Simulation summary

Task: estimate the HSE06+SOC result for p-type conduction in IrSbSe4 (C2/m, monoclinic).
Answer: thermopower S with 1e+18 carriers/cm³ at 600 K 573 μV K⁻¹, thermopower S with 1e+19 carriers/cm³ at 600 K 376 μV K⁻¹, thermopower S with 1e+20 carriers/cm³ at 600 K 191 μV K⁻¹ and thermopower S with 1e+21 carriers/cm³ at 600 K 82 μV K⁻¹